With r2SCAN, we obtain for a (010) slab of tungsten nickel boride (W₂NiB₂) in Immm (9.1 Å film) a surface energy of 3.28 J/m².
Calculations on a (110) slab of Ti₅Rh₄Pt intermetallic in P4/mmm (4.1 Å film) with r2SCAN yield a surface energy of 2.01 J/m².
Calculations on the (110) surface of Nb5W3 in P4/mmm (4.5 Å film) with PBEsol yield a surface energy of 2.81 J/m².
With HISS, we obtain for a (001) slab of lithium beryllium nitride (LiBeN) in P2₁/c (11.8 Å film) (remark: doubtful: it includes the strain energy of another functional's geometry) a surface energy of 2.78 J/m².